Computed values

Formula; Case; Theory; Remark; Result
methylated a-SiO2 slab modeling SiOCH, bearing 2.8 Si-CH3 groups and 1.4 OH groups per nm²; "reaction [C4H11O3Si]* + Ru(tmm)(CO)3 → [C4H11O3Si]Ru(tmm)(CO)2* + CO (Ru(tmm)(CO)3 = tricarbonyl(trimethylenemethane)ruthenium) at a full inhibitor layer of butyltrihydroxysilane (bound by Si(nBu)(OH)3 → SiC4H11O3* + H*; 2.8 per nm²), less one molecule per cell,, 1.45 nm² cell"; r2SCAN+rVV10; "not checked against measurements; one patch of a glass that a learned potential made; the slab may have a lower form"; "reaction energy from the separated reactants to the adsorbed products 0.77 eV; reaction energy including product desorption, relative to the separated reactants 0.89 eV"
elementary step Mo(OH)Cl4* + H* → MoCl4* + H2O* on Mo(110); -; rev-vdW-DF2; this method puts whole depositions too far uphill; energy of reaction with all species adsorbed separately 0.41 eV